crystal, case, method, In–As(leaving group) Wiberg bond index, partial charge on the central In from IAO population analysis [e], net atomic charge of the leaving As from IAO population analysis [e]
transition state 2 for oxidative attack of aqueous H2O2 on the In-As bond of the InAs model cluster In(OH)2(H2O)-AsH2, "no further explicit waters, etchant at 1 mol/L, multistep oxidation; at this point: 2 H transfers", ωB97M-V/SMD//B3LYP-D4, 0.65, 1.46, 0.81
intermediate formed during In–As scission of In(OH)2(H2O)-AsH2 (InAs model cluster) by OH⁻ in water, "4 further explicit waters, etchant at 1 mol/L, hydrolysis; at this point: with the bond broken and no new group other than water on the metal", ωB97M-V/SMD//B3LYP-D4, 0.03, 1.54, -0.64